Si dangling bond (backed by three O) with added H near the interface of SiO2 on Si(110), in the amorphous SiO2, 4.3 Å away from interface 2
functional: DFT-r2SCAN
remark: one site in one model; shallow levels aren't counted; a lower structure may be missing
stable charge state throughout the Si band gap: 0.00 e